Task: estimate the r2SCAN+U result for CdNpF6 (#225).
Answer: magnitude of the spin contribution to the neptunium magnetic moment in the presence of SOC 2.46 μB and net spin moment μS from a spin-orbit calculation 2.87 μB per formula unit